DFT results

Q: What does DFT-r2SCAN give for the 22 non-hydroxyl O atoms (those within 4 Å of the defect) at an O vacancy holding two H (charge +2; as one H on metal and a hydroxyl; the missing O was bonded to 3 In and 1 Zn; nearest metals Zn at 1.7 Å, In at 2.0 Å, In at 2.6 Å, In at 3.0 Å and In at 3.6 Å) in amorphous In-Zn-O with In:Zn = 1:3 (remark: not checked against measurements; a learned potential made the glass; without the cell's charged background, about 0.2 eV higher per unit of positive charge)?
A: The initial-state contribution to the mean oxygen 1s binding-energy shift from the same atoms in the absence of the defect is 0.06 eV.

Q: What does DFT-r2SCAN give for the 18 O atoms (those within 4 Å of the defect) at an O vacancy holding two H (charge 0; as two H on metals; the missing O was bonded to 3 In and 1 Ga; nearest metals In at 2.1 Å, Ga at 2.2 Å, In at 2.3 Å, In at 2.4 Å and In at 3.3 Å) in amorphous In-Ga-O with In:Ga = 3:1 (remark: not checked against measurements; a learned potential made the glass)?
A: The initial-state contribution to the mean oxygen 1s binding-energy shift from the same atoms in the absence of the defect is 0.06 eV.

Q: What does DFT-r2SCAN give for the 11 O atoms (those within 4 Å of the defect) at an O vacancy (charge 0; the missing O was bonded to 2 In and 1 Zn; nearest metals In at 1.5 Å, In at 1.9 Å, Zn at 2.1 Å, Zn at 3.6 Å and In at 3.6 Å) in amorphous In-Zn-O with In:Zn = 2:1 (remark: not checked against measurements; a learned potential made the glass; includes a lasting rearrangement of the glass)?
A: The initial-state contribution to the mean oxygen 1s binding-energy shift from the same atoms in the absence of the defect is -0.06 eV.

Q: What does DFT-r2SCAN give for the 18 O atoms (those within 4 Å of the defect) at an O vacancy with one H 2.9 Å away (charge -1; as H on metal; the missing O was bonded to 1 In and 3 Zn; the metals nearest to the vacant site are Zn at 1.5 Å, Zn at 1.6 Å, Zn at 1.9 Å, In at 2.7 Å and In at 2.9 Å) in amorphous In-Zn oxide (In:Zn = 1:2) (remark: not checked against measurements; a learned potential made the glass; metals trap two of the electrons, and in HSE06 such forms are almost never as stable as charge +1; without the cell's charged background, about 0.2 eV higher per unit of positive charge)?
A: The initial-state contribution to the mean oxygen 1s binding-energy shift from the same atoms in the absence of the defect is -0.02 eV.